Calculated properties

RPBE-D3//r²SCAN+rVV10 run on Cl2 adsorbed on amorphous SiO2 with 4.1 OH per nm², coverage 0.69 per nm², intact (remark: the same calculation in r2SCAN+rVV10 missed its lab check; one small patch, and a learned potential made the glass; the surface is metastable, as it has a lower form) finished: energy of adsorption, negative when adsorption is favorable = -0.41 eV